Computed values

(11-20) V2SnO6 surface in P-31m, 4.9 Å film by r²SCAN => average nearest-neighbor distance ⟨d_NN⟩ 1.770 Å, extent of the slab's atomic coordinates along the surface normal 4.464 Å, minimum distance between any two atoms 1.660 Å
(11-20) RhCoNiAl3 surface in P3m1, 4.1 Å film by PBEsol => average nearest-neighbor distance ⟨d_NN⟩ 2.469 Å, extent of the slab's atomic coordinates along the surface normal 2.240 Å, minimum distance between any two atoms 2.440 Å
(100) AgInGeO4 surface in I-4, 5.4 Å film by r²SCAN => average nearest-neighbor distance ⟨d_NN⟩ 1.844 Å, extent of the slab's atomic coordinates along the surface normal 4.621 Å, minimum distance between any two atoms 1.702 Å
(101) Zr4NiCu surface in P4/mcc, 6.0 Å film by r²SCAN => average nearest-neighbor distance ⟨d_NN⟩ 2.628 Å, extent of the slab's atomic coordinates along the surface normal 4.615 Å, minimum distance between any two atoms 2.507 Å